Calculated properties

wurtzite AlN, (0001) film at 0% biaxial strain
functional: PBEsol
remark: not checked against measurements
longitudinal bulk acoustic wave velocity along the c axis, open circuit: 10.84 km s⁻¹

α-cristobalite SiO2(101) with 4.9 single silanols per nm², N atom (in C10H18HfNO; bonded to 2 C and Hf) of the adsorbed product of the step O-Hf(C5H5)(NMe2)2* + iPrOH → O-Hf(C5H5)(NMe2)(OiPr)* + HNMe2 (earlier: HfCp(NMe2)3 binds at O-H and loses NMe2 as HNMe2), coverage 0.61 per nm²
functional: r2SCAN ΔSCF on r2SCAN+rVV10 geometries
remark: not checked against measurements; the product may have lower forms
N 1s BE shift with respect to N attached to 2 C and one Hf in the free CpHf(NMe2)3 molecule: 0.20 eV
initial-state contribution to ΔE_B(N 1s), referenced to the N site with one Hf and 2 C neighbors in Hf(C5H5)(NMe2)3(g): 0.70 eV
N 1s binding energy shift due to final-state effects (reference: N attached to 2 C and one Hf in an isolated CpHf(NMe2)3 molecule): -0.50 eV

H-saturated Si0.5Ge0.5(100)-(2×1) with one H per dimerized surface atom, band of the symmetric Mo-O stretch of O bonded to Mo (one mode per cell) at the reacting site after the step Si-H* + MoO2Cl2 → Si-MoO2Cl* + HCl, cell area 1.2 nm²
functional: rev-vdW-DF2
remark: not checked against measurements; one random arrangement of the alloy; the product may have lower forms
IR band intensity per simulation cell (electric field along the surface normal): 49 km/mol

Mo(110) with half a monolayer of O adsorbed at three-fold hollows in a (2×1) pattern, surface Mo atom (bonded to 2 O and 10 Mo, and to N of the adsorbate; 1.0 Å below the adsorbate-free surface's top heavy atom) beside intact adsorbed N2O, surface concentration Γ = 0.89 nm⁻²
functional: r2SCAN ΔSCF on r2SCAN+rVV10 geometries
remark: at best metastable, as a reacted form is lower
BE(Mo 3d5/2) relative to the Fermi edge with single-line experimental calibration: 228.45 eV
ΔBE(Mo 3d5/2) vs. the substrate peak: 0.55 eV
initial-state contribution to the Mo 3d5/2 core-level shift relative to the substrate peak: 0.67 eV
Mo 3d5/2 core-level shift from the substrate line (final-state part only): -0.12 eV

gaseous InMe2(NHMe)⁺, doublet, cation of: dimethyl(methylamido)indium
functional: ωB97X-D3(BJ)
net Hirshfeld charge on the In atom: 0.77 e
Hirshfeld charge per methyl ligand: -0.05 e
Hirshfeld charge on the methylamido ligand: 0.33 e
Hirshfeld spin density on In: 0.03
Hirshfeld spin population of each methyl group bound to the central atom: 0
Hirshfeld spin population on the methylamido ligand: 0.97

surface reaction CHCO_ads → CH_ads + CO_ads over Rh(111)
functional: harmonic transition-state theory on RPBE//rev-vdW-DF2
log10 of the forward rate constant in s⁻¹ at 200 °C: 10.2
log10 of the forward rate constant in s⁻¹ at 300 °C: 10.7
log10 of the forward rate constant in s⁻¹ at 400 °C: 11.1
log10 k_b (s⁻¹ per site, unit coverages) at 300 °C: 0.8

reaction AlH2(N(CH3)3)* → AlH2* + N(CH3)3* on Al-terminated γ-TiAl(110)
functional: harmonic transition-state theory on rev-vdW-DF2
remark: this method missed its lab check on barriers
log10 of the forward rate constant in s⁻¹ at 200 °C: 7.6
log10 of the forward rate constant in s⁻¹ at 300 °C: 8.6
log10 of the forward rate constant in s⁻¹ at 400 °C: 9.4
log10 k_b (s⁻¹ per site, unit coverages) at 300 °C: 8.4

amorphous In-Ga-Zn-O (In:Ga:Zn = 5:1:6), O atom (bonded to 2 In and 2 Zn; 3.10 Å from the defect) at an O vacancy holding one H (charge +1; as H on metal; the missing O was bonded to 3 In; nearest metals In at 2.1 Å, In at 2.3 Å, In at 2.6 Å, In at 2.9 Å and In at 3.3 Å)
functional: LAK on r2SCAN geometries
remark: such values missed their lab check; a learned potential made the glass
¹⁷O quadrupole coupling constant (C_Q): -1.17 MHz